{"formula": "Be4B6O13", "sg": "P3", "xc": "HSE06 (on a learned potential's structures, which DFT didn't relax again where its forces were small, with any size correction from that potential's own relaxations, and in HSE06's lattice)", "remark": "here with no correction for the supercell's size", "E_m (Cu_i, lowest-barrier path, HSE06) [eV]": 1.43}
{"formula": "Dy2Pt2O7 pyrochlore", "case": "ion: Cu, by: interstitial, directions: 1", "xc": "a search for hops corrected in HSE06 (with a learned potential, which alone relaxed some or all structures)", "E_m (Cu_i, lowest-barrier path, HSE06) [eV]": 2.20}
{"formula": "HfSiPO2N3", "sg": "P21/c, #14", "case": "ion: Cu, by: interstitial, directions: 1", "xc": "a search for hops corrected in HSE06 (with a learned potential, which alone relaxed some or all structures)", "E_m (Cu_i, lowest-barrier path, HSE06) [eV]": 3.62}
{"formula": "lutetium scandium oxide Lu3ScO6", "sg": "R-3, #148", "case": "ion: Cu, by: interstitial, directions: 1", "xc": "a search for hops corrected in HSE06 (with a learned potential, which alone relaxed some or all structures)", "E_m (Cu_i, lowest-barrier path, HSE06) [eV]": 1.21}
{"formula": "Y2V2Si3O12", "sg": "I41/acd", "case": "ion: Cu, by: interstitial, directions: 1", "xc": "a search for hops corrected in HSE06 (with a learned potential, which alone relaxed some or all structures)", "E_m (Cu_i, lowest-barrier path, HSE06) [eV]": 3.94}
{"formula": "sinhalite (MgAlBO4)", "case": "ion: Cu, by: interstitial, directions: 1", "xc": "HSE06 (on a learned potential's structures, which DFT didn't relax again where its forces were small, with any size correction from that potential's own relaxations, and in HSE06's lattice)", "E_m (Cu_i, lowest-barrier path, HSE06) [eV]": 0.57}
{"formula": "Bi2W3O12", "sg": "C2/c", "case": "ion: Cu, by: interstitial, directions: 1", "xc": "HSE06 (on a learned potential's structures, which DFT didn't relax again where its forces were small, with any size correction from that potential's own relaxations, and in HSE06's lattice)", "E_m (Cu_i, lowest-barrier path, HSE06) [eV]": 1.49}
{"formula": "Mn3(BO3)2", "sg": "Pnnm", "xc": "HSE06 (on a learned potential's structures, which DFT didn't relax again where its forces were small, with any size correction from that potential's own relaxations, and in HSE06's lattice)", "E_m (Cu_i, lowest-barrier path, HSE06) [eV]": 0.84}
{"formula": "Al3BO6", "sg": "Pnma, #62", "case": "ion: Cu, by: interstitial, directions: 1", "xc": "HSE06 (on a learned potential's structures, which DFT didn't relax again where its forces were small, with any size correction from that potential's own relaxations, and in HSE06's lattice)", "E_m (Cu_i, lowest-barrier path, HSE06) [eV]": 1.41}
{"formula": "Si35C37", "sg": "P-42m", "xc": "HSE06 (on a learned potential's structures, which DFT didn't relax again where its forces were small, with any size correction from that potential's own relaxations, and in HSE06's lattice)", "remark": "here with no correction for the supercell's size", "E_m (Cu_i, lowest-barrier path, HSE06) [eV]": 0.77}
{"formula": "Mg2Sn3O8", "sg": "P4332", "case": "ion: Cu, by: interstitial, directions: 1", "xc": "HSE06 (on a learned potential's structures, which DFT didn't relax again where its forces were small, with any size correction from that potential's own relaxations, and in HSE06's lattice)", "E_m (Cu_i, lowest-barrier path, HSE06) [eV]": 2.09}
{"formula": "cerium zirconium oxide Ce2ZrO6", "sg": "P21/m, #11", "xc": "a search for hops corrected in HSE06 (with a learned potential, which alone relaxed some or all structures)", "E_m (Cu_i, lowest-barrier path, HSE06) [eV]": 0.22}